Calculated properties

r²SCAN gives Ta2BaK2O7 in I4/mmm a formation energy of -2.99 eV per atom.
HSE06+D3 gives O3-nickel dioxide a lowest zone-center optical phonon frequency (negative if imaginary) of 575.5 cm⁻¹.